Computed values

Within RPBE, an ultrathin sheet of ordered SnSe$_{0.5}$Te$_{0.5}$ is found to have a formation energy of -0.32 eV per atom.